Calculations on P on Ga's site in wurtzite GaN in P63mc (charge +2, C3v symmetry) with RPBE at r2SCAN's lattice yield a mean distance from P to 4 N neighbours (for the defect's P) of 1.701 Å.
Calculations on B on Si's site next to P on Si's site in β-Si3N4 in P63/m (charge 0, C1 symmetry) with RPBE at r2SCAN's lattice yield a mean distance from P to 4 N neighbours (for the defect's P) of 1.671 Å and a mean distance from B to 3 N neighbours (for the defect's B) of 1.586 Å.